According to r²SCAN+rVV10, Be₁₀Ge₃Te₁₆ in #218 has a shear modulus G of 32 GPa and a Young's modulus of 78 GPa. According to HSE, BaSr3Te4 in Pm-3m has a net magnetization of 0.00 Bohr magnetons per atom.